According to r²SCAN, carbon-site chlorine adjacent to a hydrogen interstitial in 4H-silicon carbide (quasi-cubic C site, spin moment 0 μB in charge state +2 and 1 μB in charge state +1) (remark: other motions may carry the capture; the carrier moves to other atoms on the way, and a lower barrier may exist; depends on the cell's size; such barriers missed their lab check, and real ones can be far lower) has a Marcus capture barrier (electron capture at charge +2) of 0.04 eV.